When ReAl (P4/nmm) is calculated with r2SCAN meta-GGA, the volumetric mass density is 12.55 g/cm^3, the E_hull (compound itself excluded from the hull) is -25 meV per atom, the cohesive energy per atom is 5.93 eV/atom and the DOS at the Fermi level is 0.15 per eV per atom. When Cs4BiSbO5 (P-1) is calculated with r2SCAN+rVV10, the volumetric mass density is 5.44 g/cm^3 and the cohesive energy per atom is 3.64 eV/atom.